Simulation summary

gas-phase reaction Al(iPr-amd)Cl2 → Al(CH3)Cl2 + CH3CH(CH3)NCNCH(CH3)CH3, iPr-amd: N,N'-diisopropylacetamidinate
functional: RPBE//PBE0-D3(BJ)
remark: the same calculation in ωB97M-V missed its lab check on main-group barriers; a bond opens before this saddle, over an unknown barrier
enthalpy of activation at 298 K for a single step: 212.9 kJ mol⁻¹

C_i in a stack of amorphous SiO<sub>2</sub> between Mo(110) electrodes at 1.8 excess O per square nanometre, in the outermost atomic layer of the electrode at interface 1, areal density 8.9×10¹³ cm⁻²
functional: LAK
remark: one site in one model
Bader charge of the C atom: -1.53 e